DFT results

Crystal; Symmetry; Case; Method; Bulk modulus B [GPa]
Cd3Zn5S5Se3; Cm, #8; -; SevenNet-0 (machine-learned potential); 57
copper silver selenide; Cmcm, #63; -; MACE-MPA-0+D3(BJ) (machine-learned potential); 44
BAlP2; P-4m2, #115; -; GGA-PBE; 110
MnPt3; Pm-3m, #221; fixed MnNi3 cell; PET-OMat-S (machine-learned potential); 866